First-principles data

r2SCAN run on Cd5Hg3Se6Te2 (P1), Bi substituting for Te (next to 2 Cd and 2 Hg), 1 in 4 (remark: doubtful) finished: substitution energy E_sub = 1.68 eV
revTPSS run on BaP10Si7 (P1, triclinic), Te_P center (site 3 of 10), on 1 of 20 sublattice sites (remark: doubtful: it includes the strain energy of another functional's geometry) finished: substitution energy E_sub = 1.23 eV
PBEsol run on YScPd (Pnma), Co substituting for Pd, 1 in 8 finished: substitution energy E_sub = 1.32 eV
vdW-DF3-opt1 run on Nb (Im-3m), Zn substituting for Nb, 1 in 32 finished: substitution energy E_sub = -0.01 eV
r2SCAN+D3(BJ)-ATM run on KNbO3 (potassium metaniobate) (Amm2, orthorhombic), Ru_Nb center, on 1 of 8 sublattice sites finished: substitution energy E_sub = 7.05 eV
PBEsol run on Ge4NiPd3 (Pm, monoclinic), Sn_Ge center (next to 2 Ge, 2 Ni and 4 Pd), on 1 of 16 sublattice sites finished: substitution energy E_sub = 0.14 eV
MACE-MPA-0 (machine-learned potential) run on Mg2Ag5Cu (Pbam), Zn substituting for Mg, 1 in 8 finished: substitution energy E_sub = 0.46 eV
PBEsol run on As5Ga3In3P (Pm, monoclinic), Sn_In center (next to 2 As and 2 P), on 1 of 6 sublattice sites (remark: doubtful) finished: substitution energy E_sub = 0.85 eV
r2SCAN+D3(BJ)-ATM run on Ba3BrInSe4 (Fmmm, orthorhombic), Cl_Br center, on 1 of 4 sublattice sites finished: substitution energy E_sub = -0.39 eV
PBEsol run on Au2Cu2Sn (P4/mbm), Al substituting for Sn, 1 in 6 finished: substitution energy E_sub = -0.28 eV
HSE06 run on HfMoN8Nb6 (Pmm2, orthorhombic), Ta_Nb center (site 3 of 6), on 1 of 12 sublattice sites finished: substitution energy E_sub = 0.08 eV
HSE06 run on zinc aluminate spinel, C_Zn center, on 1 of 8 sublattice sites (remark: doubtful: it includes the strain energy of another functional's geometry) finished: substitution energy E_sub = 7.48 eV